First-principles data

| Formula | System | Functional | Remark | ETS − EIS, with the adsorbed reactant as initial state [eV] |
|---|---|---|---|---|
| the reaction CH3CH2OH* → CH3CH2O* + H* on Ir(111) precovered with 1.9 hfac per nm² | 1.61 nm² cell, hfac: hexafluoroacetylacetonate | RPBE//rev-vdW-DF2 | the reactant is unbound in this method, so this means little | 0.65 |